First-principles data

r2SCAN meta-GGA gives Ag$_4$Cu intermetallic (I4/mmm) a N(E) within ~0.2 eV of E$_F$ of 0.262 states/eV per atom.
HISS gives Mg$_2$Rh intermetallic (C2/c) a N(E) within ~0.2 eV of E$_F$ of 0.328 states/eV per atom.
GAM predicts that VCrB2 (Amm2) (at 10 GPa) has a N(E) within ~0.2 eV of E$_F$ of 0.515 states/eV per atom and a ⟨v$_F$⟩ of 3.674 10⁵ m/s.
r2SCAN meta-GGA gives ScYIr$_4$ intermetallic (F$\bar{4}$3m) a N(E) within ~0.2 eV of E$_F$ of 0.666 states/eV per atom, an intraband plasma frequency ω$_p$ (isotropic average) of 2.694 eV and an orientation-averaged ρλ product of 21.05 10⁻¹⁶ Ω m².
DFT-LDA gives GaB$_4$P$_4$Sb (Imm2) a N(E) within ~0.2 eV of E$_F$ of 0.037 states/eV per atom.
r²SCAN+rVV10 gives WNi$_2$ intermetallic (Immm) (+1% biaxial strain in the (001) plane) a N(E) within ~0.2 eV of E$_F$ of 0.565 states/eV per atom, a ⟨v$_F$⟩ of 4.431 10⁵ m/s, a ΔE vs. the undeformed cell of 3.953 meV per atom and a mean in-plane stress σ$_∥$ (positive = tensile) of 5.204 GPa.
DFT (PBEsol) gives BaGa$_2$Al$_4$ intermetallic (Cmmm) a N(E) within ~0.2 eV of E$_F$ of 0.326 states/eV per atom.
rev-vdW-DF2 predicts that LaRu2SiAs (I4mm) (at 2 GPa) has a N(E) within ~0.2 eV of E$_F$ of 0.430 states/eV per atom.
HSE03 predicts that Hf2PdCu2 (I4/mmm) has a N(E) within ~0.2 eV of E$_F$ of 0.774 states/eV per atom.
DFT (PBEsol) predicts that YCuAl$_2$ intermetallic (Cmcm) has a N(E) within ~0.2 eV of E$_F$ of 0.393 states/eV per atom, a Hill shear modulus of 54.58 GPa, a modulus of elasticity (Hill average) of 136.7 GPa, a ν$_H$ of 0.252, a longitudinal sound velocity v$_l$ (polycrystalline) of 5.832 km/s and a shear sound speed (polycrystalline) of 3.357 km/s.
DFT (PBEsol) predicts that Ta$_2$CoAl$_3$ intermetallic (R$\bar{3}$m) (at 2.5 GPa) has a N(E) within ~0.2 eV of E$_F$ of 0.776 states/eV per atom, an intraband plasma frequency ω$_p$ (isotropic average) of 3.635 eV, a ħω_p,ab of 3.575 eV, an orientation-averaged ρλ product of 12.42 10⁻¹⁶ Ω m², an ab-plane ρ × λ of 13.15 10⁻¹⁶ Ω m² and a ρλ along the c-axis of 11.18 10⁻¹⁶ Ω m².
HISS gives Nb5Ga (P2/m) (+1.5% uniaxial strain along [100]) a N(E) within ~0.2 eV of E$_F$ of 0.728 states/eV per atom.
optB88-vdW gives calcium gold arsenide (CaAuAs) (P$\bar{6}$m2) (+3% uniaxial strain along [1-100]) a N(E) within ~0.2 eV of E$_F$ of 0.270 states/eV per atom, a ⟨v$_F$⟩ of 3.994 10⁵ m/s, a ΔE vs. the undeformed cell of 4.217 meV per atom and a σ (uniaxial, tension positive) of 1.881 GPa.
vdW-DF3-opt2 gives IrRh3 (Cmmm) a N(E) within ~0.2 eV of E$_F$ of 1.254 states/eV per atom and a ⟨v$_F$⟩ of 5.148 10⁵ m/s.
DFT (PBEsol) gives CaPd2P4 (I4/mmm) (on the lattice of BaPd2P4) a N(E) within ~0.2 eV of E$_F$ of 0.270 states/eV per atom.
HSE06 hybrid DFT predicts that W$_4$V$_2$CN (P$\bar{3}$m1) (on the lattice of Ti4V2CN) has a N(E) within ~0.2 eV of E$_F$ of 0.724 states/eV per atom.